a-Ti₀.₅₀Si₀.₅₀/Si (contact sample 22, dopant: B_Si, plane 2, site 1, NN: 4 Si) by r²SCAN → dopant-induced volume change -8.69 Å^3, residual energy E_res after removing the dopant 0.00047 eV, absolute residual ΔV after dopant removal 0.026 Å^3
the insertion of SiH(SiH3) into H3Si-SiH3 by CCSD(T) (PySCF, basis: cc-pV(T+d)Z) → S–T gap of the attacking species 57.68 kJ/mol
O on Hf–Nb–Hf(0001) by BEEF-vdW (VASP, free layers: 4, k points: 12, layers: 7) (remark: may be unconverged) → work-function change Δφ at 1/4 monolayer -0.09 eV
O* on the Pd(111)-supported Re monolayer with -4.9% applied strain by PET-MAD (a learned potential) → O adatom adsorption energy (1/4 ML) -4.14 eV, ΔE_ads(O, 1/4 → 1/2 ML) -3.96 eV, oxygen adsorption energy for the coverage step from 1/2 to 1 ML -3.65 eV, frequency of the oxygen vibration normal to the surface at 1/4 ML coverage 575 cm^-1
O/Tc(1 ML)/Pt(111) by r2SCAN (VASP, four layers) → O adatom adsorption energy (1/4 ML) -3.99 eV, ΔE_ads(O, 1/4 → 1/2 ML) -3.56 eV
Σ = 5 (310) molybdenum grain boundary with sulfur segregated to the tight substitutional site by r²SCAN → excess free volume 0.800 angstrom, specific resistance γR 1.336 fΩ m²
amorphous Ti₀.₅₀(Si,Ge)0.50 contact on Si₀.₅Ge₀.₅ (sample 16) with B next to 3 Ti, 4 Ge and 1 Si atoms at void site 3 of the film by r²SCAN → dopant-induced volume change 9.91 Å^3, residual energy E_res after removing the dopant 0.00067 eV, absolute residual ΔV after dopant removal 0.25 Å^3
a Σ11(332) grain boundary in Cu with C in hole 1 and O for its roomy atom by HSE06 (our DFT code, on a learned potential's structure, coarse mesh) → per-defect segregation energy -1.03 eV